Calculated properties

crystal & system & functional & remark & shortest distance from the molecule's Cl to the surface's Ti [Å] & shortest distance from the molecule's Mo to the surface's Si [Å] & height of the precursor's Mo above the undisturbed layer's top heavy atom [Å] & net Bader charge of the adsorbed molecule [e] \\
\hline
clean C54-TiSi2(001) & MoCl5 adsorbed on a full inhibitor layer of pyridine (bound by pyridine → C5H4N* + H*; 3.8 per nm²), less one molecule per cell,, surface cell area 1.57 nm² & r2SCAN+rVV10 & the slab has a lower form & 2.36 & 2.57 & -2.1 & -1.60 \\